1. mercury(II) telluride [F-43m, no. 216]: r2SCAN formation energy per atom -0.2 eV/atom [expt.: formation enthalpy = -33.9 kJ/mol (298 K)]
2. C14H4Se12 [P-1, no. 2]: r2SCAN+rVV10 (remark: doubtful: it includes the strain energy of another functional's geometry) formation energy per atom 0.5 eV/atom
3. Pb2Sn2AsSb3 [C2/m]: PBEsol formation energy per atom 0.0 eV/atom
4. CaGdPTe [R3m, no. 160]: SevenNet-0 (machine-learned potential) formation energy per atom -1.5 eV/atom
5. Ca2ScVO6 [P4/mmm]: r2SCAN formation energy per atom -3.1 eV/atom
6. Ga13P2 [R-3m, no. 166]: LDA formation energy per atom 0.1 eV/atom
7. HgGeS [Cmcm, no. 63]: PBEsol formation energy per atom -0.1 eV/atom
8. Ba3MgTa2S9 [P-3m1]: MACE-MPA-0 (machine-learned potential) formation energy per atom -1.5 eV/atom